Crystal & Symmetry & Theory & Shortest interatomic distance involving Si [Å] \\
\hline
SiO$_{2}$ & No. 9 & PBE & 1.617 \\
ordered Si$_{0.5}$Ge$_{0.5}$ & No. 6 & PBE & 2.376 \\